Relaxed structures from a DFT study of these cases:
- rock-salt CaO with 4 Be for Ca in 16 formula units; one quasi-random cell, stress-free
- wurtzite CaO with 4 Be for Ca in 16 formula units; one quasi-random cell, stress-free
- wurtzite BeO; stress-free

They can include metastable forms, forms that only their symmetry keeps from distorting, and reference structures, such as a clean host or a free molecule. Many lattices were held, and may come from another functional. Learned potentials proposed many of the starting structures, and made any amorphous part.

A crystal, started in the wurtzite structure (4 Be, 12 Ca and 16 O atoms), loosely relaxed in PBEsol with the lattice free:
32
Lattice="6.5396 -1.3585 -0.0498 -1.2152 7.26 4.7499 1.1371 -7.1882 4.6657" pbc="T T T"
O 1.882 -1.569 1.845
Ca 1.026 0.613 1.855
Ca 6.33 -3.998 2.02
O 5.385 -1.677 2.007
O 5.726 1.03 2.044
Ca 2.983 -3.77 2.322
Be 4.952 -0.226 2.533
O 4.365 -0.047 4.023
O 1.102 0.668 4.112
Ca 2.272 -1.318 4.207
Ca 2.956 1.944 4.167
O 6.864 -3.847 4.322
Ca 6.912 -6.041 4.391
Ca 5.612 -2.062 4.365
Ca -0.062 2.601 4.359
Ca 3.625 5.15 4.425
O 2.446 -5.606 4.49
O 3.629 -3.163 4.495
O -0.814 4.927 4.464
O 1.742 3.985 4.809
Be 3.283 -4.511 5.175
Be 0.621 5.036 5.184
Be 3.685 -2.788 6.346
Ca 4.553 -0.065 6.446
O 3.23 1.889 6.428
O 2.532 -1.613 6.494
O 3.499 -4.425 6.708
O 5.21 -2.254 6.677
O -0.282 2.675 6.696
Ca 0.382 -2.478 6.754
Ca 2.094 0.332 7.728
O 4.046 -0.085 8.621

A crystal, started in the wurtzite structure (4 Be, 12 Ca and 16 O atoms), relaxed in PBEsol with the lattice free:
32
Lattice="6.721 0.6214 0.2042 0.7003 7.0265 4.5401 -0.3732 -7.0011 4.5173" pbc="T T T"
Ca 1.827 1.094 1.539
O 1.964 -1.086 1.804
Ca 3.847 -2.289 1.929
Ca 0.463 -2.693 2.089
O 6.348 2.216 2.111
O 5.278 -0.404 2.395
Be 5.516 1.108 2.834
Ca 3.18 2.923 4
Ca 2.06 -0.978 4.08
O 1.697 1.196 4.103
O 3.953 5.228 4.138
O 3.828 -2.577 4.228
Ca 6.676 3.099 4.232
O 5.033 1.509 4.302
O 1.248 4.536 4.338
O 3.905 -5.198 4.447
O 0.311 -2.419 4.418
Ca 5.798 -3.85 4.591
Be 2.433 5.781 4.675
Ca 6.326 7.011 4.723
Ca 5.067 -0.755 4.753
Be 3.222 -3.864 4.955
O 2.347 -3.863 6.247
O 2.95 -0.643 6.202
O 3.047 2.947 6.312
Ca 1.702 1.195 6.51
Ca 1.025 -2.103 6.628
O 6.473 3.14 6.645
Ca 4.779 1.638 6.726
O 5.46 -0.597 7.047
Be 3.963 -1.087 7.313
O 1.34 0.213 8.594

A crystal, started in the wurtzite structure (4 Be, 12 Ca and 16 O atoms), loosely relaxed in r2SCAN+rVV10 with the lattice free:
32
Lattice="6.703 0.6187 0.2145 0.7013 7.0332 4.5588 -0.3627 -7.0023 4.5257" pbc="T T T"
Ca 1.857 1.105 1.531
O 1.962 -1.08 1.797
Ca 3.845 -2.303 1.943
Ca 0.46 -2.691 2.099
O 6.325 2.204 2.124
O 5.259 -0.401 2.423
Be 5.504 1.106 2.858
Ca 3.176 2.934 4.018
Ca 2.076 -0.976 4.085
O 1.695 1.198 4.113
O 3.827 -2.592 4.248
Ca 6.653 3.118 4.241
O 3.961 5.244 4.155
O 5.023 1.506 4.321
O 0.329 -2.431 4.43
O 1.251 4.547 4.358
O 3.857 -5.214 4.474
Ca 5.802 -3.873 4.606
Be 2.431 5.794 4.697
Ca 5.063 -0.762 4.781
Ca 6.294 7.007 4.759
Be 3.221 -3.863 4.982
O 2.98 -0.629 6.229
O 2.366 -3.842 6.276
O 3.034 2.955 6.339
Ca 1.687 1.195 6.518
Ca 1.037 -2.082 6.649
O 6.447 3.143 6.67
Ca 4.752 1.625 6.754
O 5.473 -0.603 7.077
Be 3.979 -1.087 7.339
O 1.343 0.222 8.613

A crystal, started in the wurtzite structure (4 Be, 12 Ca and 16 O atoms), loosely relaxed in LDA with the lattice free:
32
Lattice="6.6169 0.6177 0.2031 0.6948 6.9362 4.4866 -0.371 -6.9136 4.4681" pbc="T T T"
Ca 1.815 1.091 1.517
O 1.932 -1.067 1.783
Ca 3.795 -2.265 1.908
Ca 0.446 -2.657 2.072
O 6.248 2.187 2.081
O 5.195 -0.407 2.379
Be 5.428 1.094 2.807
Ca 2.034 -0.968 4.029
Ca 3.13 2.896 3.957
O 1.667 1.184 4.05
O 3.915 5.162 4.098
O 3.773 -2.549 4.178
Ca 6.563 3.085 4.171
O 4.952 1.494 4.26
O 1.234 4.48 4.292
O 3.819 -5.145 4.404
O 0.312 -2.401 4.37
Ca 5.717 -3.814 4.531
Be 2.401 5.709 4.625
Ca 4.987 -0.748 4.704
Ca 6.225 6.917 4.675
Be 3.165 -3.812 4.903
O 2.923 -0.628 6.129
O 2.313 -3.798 6.193
O 2.99 2.914 6.244
Ca 1.662 1.179 6.423
Ca 1.012 -2.052 6.557
Ca 4.696 1.605 6.645
O 6.363 3.101 6.563
O 5.4 -0.594 6.969
Be 3.92 -1.08 7.231
O 1.317 0.213 8.489
